Simulation summary

DFT-PBE gives rhombohedral AlGa₂In₂P₅ (No. 160) a single-crystal elastic constant C13 of 34.81 GPa, a single-crystal elastic constant C33 of 143.2 GPa, a single-crystal elastic constant C44 of 34.84 GPa, a ν (Hill average) of 0.258, a Vickers hardness HV from an empirical formula of 6.027 GPa and a vL (polycrystal) of 5.548 km s⁻¹.
PBEsol+U+D3 predicts that rhombohedral Cu₃AgO₂ (No. 166) has a single-crystal elastic constant C13 of 112.0 GPa, a single-crystal elastic constant C33 of 171.4 GPa, a single-crystal elastic constant C44 of 3.16 GPa, a ν (Hill average) of 0.467, a vL (polycrystal) of 4.020 km s⁻¹ and a vt (polycrystal) of 1.001 km s⁻¹.
DFT-PBEsol gives tetragonal TaHfC₂ (No. 123) a single-crystal elastic constant C13 of 113.9 GPa, a single-crystal elastic constant C33 of 692.2 GPa, a single-crystal elastic constant C44 of 192.2 GPa, a ν (Hill average) of 0.203, a vL (polycrystal) of 6.574 km s⁻¹ and a vt (polycrystal) of 4.013 km s⁻¹.
DFT-PBE predicts that TaW3 (R-3m) has a single-crystal elastic constant C13 of 201.2 GPa, a single-crystal elastic constant C33 of 420.7 GPa, a single-crystal elastic constant C44 of 130.9 GPa, a ν (Hill average) of 0.306, a vL (polycrystal) of 4.897 km s⁻¹ and a vt (polycrystal) of 2.591 km s⁻¹.